Simulation summary

At the OFR2 level, CoPd2 intermetallic in Cmcm (ferromagnetic alignment) shows a net magnetization of 0.90 μB/atom. According to DFT (PBEsol), lithium cerium antimonide (Li3CeSb2) in P-3m1 has a net magnetization of 0.16 μB/atom.